DFT results

## Mg₂Ni₃Al₉ (C2/c, no. 15)
r2SCAN results
occupation n_3d per Ni atom: 8.9
barycentre of the filled part of the Ni 3d band referenced to the Fermi energy: -2.74 eV
occupation n_3p per Al atom: 2.4
barycentre of the filled part of the Al 3p band referenced to the Fermi energy: -4.11 eV

## Y₄NiCu₃ (Pm, no. 6)
r2SCAN results
occupation n_4d per Y atom: 2.2
barycentre of the filled part of the Y 4d band referenced to the Fermi energy: -1.85 eV
occupation n_3d per Ni atom: 8.9
barycentre of the filled part of the Ni 3d band referenced to the Fermi energy: -1.79 eV
occupation n_3d per Cu atom: 9.7
barycentre of the filled part of the Cu 3d band referenced to the Fermi energy: -3.39 eV

## Rb3Ho2BiS6 (C2/m)
r2SCAN+rVV10 results
occupation n_3p per S atom: 4.9
sulfur 3p band centre (filled states only, valence band top at zero): -1.57 eV

## KCoRhF₆ (P312, no. 149)
r2SCAN+U results
occupation n_2p per F atom: 5.6
fluorine 2p band centre (filled states only, valence band top at zero): -4.32 eV

## C₁₄H₁₇ClN₂ (P1̄, no. 2)
r2SCAN+rVV10 results
occupation n_2p per C atom: 2.9
carbon 2p band centre (filled states only, valence band top at zero): -4.35 eV
occupation n_1s per H atom: 0.7
hydrogen 1s band centre (filled states only, valence band top at zero): -5.57 eV
occupation n_2p per N atom: 3.5
nitrogen 2p band centre (filled states only, valence band top at zero): -6.13 eV

## Ru(TeO₃)₂ (P2₁/c, no. 14)
r2SCAN results
occupation n_2p per O atom: 4.9
oxygen 2p band centre (filled states only, valence band top at zero): -4.11 eV

## C5H4CdN10 (P-1)
r2SCAN+rVV10 results
occupation n_1s per H atom: 0.6
hydrogen 1s band centre (filled states only, valence band top at zero): -6.49 eV

## V₂FePd₅ (Pbam, no. 55)
r2SCAN results
occupation n_3d per V atom: 3.7
barycentre of the filled part of the V 3d band referenced to the Fermi energy: -1.85 eV
occupation n_3d per Fe atom: 6.5
barycentre of the filled part of the Fe 3d band referenced to the Fermi energy: -3.46 eV
occupation n_4d per Pd atom: 9.3
barycentre of the filled part of the Pd 4d band referenced to the Fermi energy: -3.40 eV